Calculated properties

ωB97M-V//ωB97X-D3(BJ) gives the homogeneous gas-phase protolytic reaction between WH3Cl3 and H2 producing WH4Cl2 and HCl (remark: this method missed its lab check on activation energies; a lower saddle may exist) an enthalpy of activation at 298 K (singlet pathway, from separated reactants) of 125.3 kJ/mol.
PBE0-D3(BJ)//ωB97X-D3(BJ) predicts that gas-phase protolytic ligand exchange between MoF5 and CH3CH(CH3)OH forming Mo(CH3CH(CH3)O)F4 and HF (remark: the same calculation in ωB97M-V missed its lab check on activation energies) has a ΔH‡(298 K) relative to separated reactants on the doublet surface of -31.9 kJ/mol.
ωB97M-V//ωB97X-D3(BJ) gives the gas-phase oxidative addition of H2S to RhCl(PF3) to form RhH(SH)Cl(PF3) (remark: this method missed its lab check on activation energies) a Δ‡H at 298 K (triplet PES, referenced to separated reactants) of 20.3 kJ/mol.
PW6B95-D3(BJ)//ωB97X-D3(BJ) predicts that the gas-phase ligand exchange RhH(CO)4 + In(CH3)3 → Rh(CH3)(CO)4 + InH(CH3)2 (remark: not checked against measurements; a far lower saddle may exist) has an enthalpy of activation at 298 K (singlet pathway, from separated reactants) of 154.6 kJ/mol.
PW6B95-D3(BJ)//ωB97X-D3(BJ) gives the gas-phase protolysis Ti(CH3)2Cp2 + HCl → Ti(CH3)Cp2Cl + CH4 (remark: the same calculation in ωB97M-V missed its lab check on activation energies) an enthalpy of activation at 298 K (singlet pathway, from separated reactants) of 2.8 kJ/mol.
PW6B95-D3(BJ)//ωB97X-D3(BJ) gives the gas-phase silylation Ni(Me-amd)2 + SiH4 → Ni(Me-amd)(SiH3) + HMe-amd (HMe-amd: N,N'-dimethylacetamidine, Me-amd: N,N'-dimethylacetamidinate) (remark: not checked against measurements; the saddle lies below the separated products; part of the path wasn't followed, so the barrier may be higher) an enthalpy of activation at 298 K (singlet pathway, from separated reactants) of 70.6 kJ/mol.
ωB97M-V//ωB97X-D3(BJ) predicts that the vapor-phase conversion of HfF4 and SiCl(CH3)3 into HfClF3 and SiF(CH3)3 by exchange of ligands (remark: not checked against measurements) has an enthalpy of activation at 298 K (singlet pathway, from separated reactants) of 26.7 kJ/mol.
ωB97M-V//ωB97X-D3(BJ) predicts that the homogeneous gas-phase protolytic reaction between WF5I and HI producing WF4I2 and HF (remark: this method missed its lab check on activation energies; part of the path wasn't followed, so the barrier may be higher) has an enthalpy of activation at 298 K (singlet pathway, from separated reactants) of 106.2 kJ/mol.
ωB97M-V//ωB97X-D3(BJ) gives the gas-phase abstraction Si(CH3)3(N(CH3)2) + O → Si(CH2)(CH3)2(N(CH3)2) + OH (remark: this method missed its lab check on activation energies) a Δ‡H at 298 K (triplet PES, referenced to separated reactants) of 13.2 kJ/mol.
ωB97M-V//ωB97X-D3(BJ) gives the gas-phase protolysis AlH(CH3)(OH) + H2O → AlH(OH)2 + CH4 (remark: this method missed its lab check on activation energies) an enthalpy of activation at 298 K (singlet pathway, from separated reactants) of -7.6 kJ/mol.
PW6B95-D3(BJ)//ωB97X-D3(BJ) gives the gas-phase protonolysis Sn(N(CH3)2)4 + N2H4 → Sn(N(CH3)2)3(NH2NH) + HN(CH3)2 (remark: the same calculation in ωB97M-V missed its lab check on activation energies) an enthalpy of activation at 298 K (singlet pathway, from separated reactants) of 32.9 kJ/mol.
r2SCAN-D4//ωB97X-D3(BJ) predicts that the homogeneous gas-phase silylation step NbBr5 + SiH2Cl2 → Nb(SiHCl2)Br4 + HBr (remark: not checked against measurements) has an enthalpy of activation at 298 K (singlet pathway, from separated reactants) of 117.4 kJ/mol.
PW6B95-D3(BJ)//ωB97X-D3(BJ) predicts that the gas-phase addition Mo((CH3)3CN)2Cl2 + BCl3 → Mo(BCl2NC(CH3)3)((CH3)3CN)Cl3 (remark: not checked against measurements) has an enthalpy of activation at 298 K (singlet pathway, from separated reactants) of 3.3 kJ/mol.
PBE0-D3(BJ)//ωB97X-D3(BJ) gives the homogeneous gas-phase protolytic reaction between Ga(C2H5)3 and PH3 producing Ga(C2H5)2(PH2) and C2H6 (remark: the same calculation in ωB97M-V missed its lab check on activation energies) an enthalpy of activation at 298 K (singlet pathway, from separated reactants) of 76.1 kJ/mol.
r2SCAN-D4//ωB97X-D3(BJ) gives the gas-phase ligand exchange MoI4 + SiCl4 → MoClI3 + SiCl3I (remark: not checked against measurements) a Δ‡H at 298 K (triplet PES, referenced to separated reactants) of 111.7 kJ/mol.
ωB97M-V//ωB97X-D3(BJ) gives the homogeneous gas-phase protolytic reaction between MoHCl3 and H2 producing MoH2Cl2 and HCl (remark: this method missed its lab check on activation energies) a Δ‡H at 298 K (triplet PES, referenced to separated reactants) of 128.9 kJ/mol.
PW6B95-D3(BJ)//ωB97X-D3(BJ) predicts that the homogeneous gas-phase protolytic reaction between Si(CH3)4 and N2H4 producing Si(CH3)3(NHNH2) and CH4 (remark: the same calculation in ωB97M-V missed its lab check on activation energies) has an enthalpy of activation at 298 K (singlet pathway, from separated reactants) of 208.4 kJ/mol.
r2SCAN-D4//ωB97X-D3(BJ) gives the vapor-phase conversion of MoH(O)2Br and SiH4 into MoH2(O)2 and SiH3Br by exchange of ligands (remark: not checked against measurements) an enthalpy of activation at 298 K (singlet pathway, from separated reactants) of 79.0 kJ/mol.
PBE0-D3(BJ)//ωB97X-D3(BJ) gives the vapor-phase conversion of AlH(CH3)2 and SnCl4 into AlH(CH3)Cl and Sn(CH3)Cl3 by exchange of ligands (remark: not checked against measurements) an enthalpy of activation at 298 K (singlet pathway, from separated reactants) of -8.8 kJ/mol.
PW6B95-D3(BJ)//ωB97X-D3(BJ) gives the gas-phase oxidative addition of SiHCl3 to RhH(CO)3 to form RhH2(SiCl3)(CO)3 (remark: the same calculation in ωB97M-V missed its lab check on activation energies) an enthalpy of activation at 298 K (singlet pathway, from separated reactants) of -7.9 kJ/mol.
PBE0-D3(BJ)//ωB97X-D3(BJ) gives the homogeneous gas-phase protolytic reaction between GeCl4 and CH3CH(CH3)OH producing GeCl3OCH(CH3)2 and HCl (remark: the same calculation in ωB97M-V missed its lab check on activation energies) an enthalpy of activation at 298 K (singlet pathway, from separated reactants) of 53.0 kJ/mol.
PBE0-D3(BJ)//ωB97X-D3(BJ) predicts that the gas-phase reaction Hf(CH3)2Cp2 + Si(NH2)4 → Hf(CH3)2(NH2)Cp + Si(NH2)3(cyclo[CHCHCHCHCH]) (second reactant: a molecular model of an amino group; surface modeled: silicon nitride) (remark: not checked against measurements; the saddle lies below the separated products; another of the model's groups binds in the highest saddle, which may lie too low; a lower saddle may exist) has an enthalpy of activation at 298 K (singlet pathway, from separated reactants) of 127.6 kJ/mol.
r2SCAN-D4//ωB97X-D3(BJ) predicts that the gas-phase abstraction reaction of IrH(PF3)4 with CH3 to give Ir(PF3)4 and CH4 (remark: the same calculation in ωB97M-V missed its lab check on activation energies; strong spin-orbit coupling is left out) has a ΔH‡(298 K) relative to separated reactants on the doublet surface of -8.4 kJ/mol.
PBE0-D3(BJ)//ωB97X-D3(BJ) predicts that the gas-phase protolysis Pt(CH3)2(cod) + CH3SH → Pt(CH3S)(CH3)(cod) + CH4 (cod: 1,5-cyclooctadiene) (remark: the same calculation in ωB97M-V missed its lab check on activation energies) has an enthalpy of activation at 298 K (singlet pathway, from separated reactants) of 85.2 kJ/mol.
PW6B95-D3(BJ)//ωB97X-D3(BJ) predicts that the gas-phase protolysis Mo(N(CH3)2)4 + CH3CH(CH3)OH → Mo(CH3CH(CH3)O)(N(CH3)2)3 + HN(CH3)2 (remark: the same calculation in ωB97M-V missed its lab check on activation energies) has an enthalpy of activation at 298 K (singlet pathway, from separated reactants) of 13.6 kJ/mol.
PBE0-D3(BJ)//ωB97X-D3(BJ) gives the vapor-phase conversion of MoO2I2 and SiCl4 into MoO2ClI and SiCl3I by exchange of ligands (remark: not checked against measurements) an enthalpy of activation at 298 K (singlet pathway, from separated reactants) of 118.1 kJ/mol.
PBE0-D3(BJ)//ωB97X-D3(BJ) gives the gas-phase protolysis RhCl3 + (CH3)2NNH2 → Rh(CH3N(CH3)NH)Cl2 + HCl (remark: the same calculation in ωB97M-V missed its lab check on activation energies; the saddle lies below the separated products; a ground state's spin is unsure) an enthalpy of activation at 298 K (singlet pathway, from separated reactants) of -148.9 kJ/mol.
PBE0-D3(BJ)//ωB97X-D3(BJ) gives the gas-phase ligand-exchange reaction Nb(N(CH3)2)5 + Si2H6 → NbH(N(CH3)2)4 + CH3N(CH3)SiH2SiH3 (remark: not checked against measurements) an enthalpy of activation at 298 K (singlet pathway, from separated reactants) of 41.0 kJ/mol.
PW6B95-D3(BJ)//ωB97X-D3(BJ) gives gas-phase protolytic ligand exchange between HfI4 and CH3C(O)OH forming Hf(CH3C(O)O)I3 and HI (remark: the same calculation in ωB97M-V missed its lab check on activation energies) an enthalpy of activation at 298 K (singlet pathway, from separated reactants) of -1.4 kJ/mol.
CCSD(T)//ωB97X-D3(BJ) gives the gas-phase oxidative addition of HF to RhCl(PF3) to form RhHClF(PF3) (remark: the same calculation in ωB97M-V missed its lab check on activation energies; its basis overbinds saddles with such heavy atoms, so the barrier is probably too low) a Δ‡H at 298 K (triplet PES, referenced to separated reactants) of 132.9 kJ/mol.
ωB97M-V//ωB97X-D3(BJ) predicts that the vapor-phase conversion of SiCl3CH2CH3 and Zn(C2H5)2 into SiCl2(CH2CH3)2 and Zn(C2H5)Cl by exchange of ligands (remark: not checked against measurements) has an enthalpy of activation at 298 K (singlet pathway, from separated reactants) of 89.9 kJ/mol.
ωB97M-V//ωB97X-D3(BJ) gives the gas-phase reaction Ir(Me-amd)(CO)2 + SiH2Cl2 → Ir(Me-amd)(SiH2Cl)Cl(CO)2 (Me-amd: N,N'-dimethylacetamidinate) (remark: this method missed its lab check on activation energies) an enthalpy of activation at 298 K (singlet pathway, from separated reactants) of 66.6 kJ/mol.